At the LAK on r²SCAN geometries level, an In atom (bonded to 5 O; 3.47 Å from the defect) at interstitial H (charge +1; as a hydroxyl; nearest metals Ga at 2.4 Å, In at 2.7 Å, Ga at 2.8 Å, Zn at 2.9 Å and In at 3.5 Å) in low-density a-InGaZnO4 model with ρ = 5.53 g·cm⁻³ (remark: such values missed their lab check, which had only other elements; a learned potential made the glass) shows a C_Q (e²qQ/h) of ¹¹⁵In of -254 MHz. According to RPBE//r²SCAN+rVV10, the etch step *IrO + *O → IrO2(g) (the Ir is an adatom, and takes O from the terrace) on Ir(111) whose terrace holds 1.0 O atoms per nm² (1.02 nm² cell) (remark: not checked against measurements; a higher saddle may lie on the way; the open-shell product is less sure) has an E_a,overall (largest rise from any state to a later one, incl. desorption) of 3.04 eV. According to r²SCAN + Boltzmann transport with a constant relaxation time, HfCuSi2 (space group P4/nmm) (r2SCAN structure) (remark: this method missed its lab check on Hall coefficients for a constant mean free path) has an ordinary Hall coefficient R_0 at 295 K in a weak field parallel to a (negative for electron-like carriers) of 4.59 ×10⁻¹⁰ m³/C, a normal Hall coefficient at 295 K in a weak magnetic field parallel to c (negative for n-type conduction) of 0.383 ×10⁻¹⁰ m³/C and a low-field ordinary Hall constant at 295 K, averaged over field directions (positive if hole-like) of 3.19 ×10⁻¹⁰ m³/C. According to ωB97X-D3(BJ), gaseous SnMe2F2⁺ (doublet, cation of: difluorodimethyltin) has a highest Hirshfeld spin population on one methyl ligand of 0.68 and a Hirshfeld spin population on each F atom of 0.03.